First-principles data

an O vacancy with added 2 H near the interface of amorphous Hf0.5Zr0.5O2 on amorphous SiO2, 1.2 Å into the amorphous Hf0.5Zr0.5O2 from interface 1 / DFT-HSE06 (remark: one site in one model; shallow levels aren't counted; the passivant doesn't stay bonded at the defect; a nearby site is lower; a lower state of another sort isn't counted; its depth differs with its charge) / stable charge state at the a-Hf0.5Zr0.5O2 VBM: 4 e / q at EF = E_CBM of amorphous Hf0.5Zr0.5O2: 2 e